First-principles data

| Formula | Space group | Case | Method | Remark | Result |
|---|---|---|---|---|---|
| ScGe₃ | Cmcm, orthorhombic | (001)-oriented surface, film thickness 7.6 Å | HSE06 hybrid DFT | doubtful | work function 4.4 eV |
| InScN₂ | Pmma, orthorhombic | (100)-oriented surface, film thickness 11.3 Å | r2SCAN meta-GGA | - | electron affinity 3.8 eV |
| RuBaPF | P4/nmm, tetragonal | (100)-oriented surface, film thickness 10.2 Å | EV93 | - | work function 2.8 eV |
| Cu₈AuNi₂ | C2/m, monoclinic | - | DFT (PBEsol) | - | lowest optical phonon at the zone centre (negative if imaginary) 100.8 cm⁻¹ |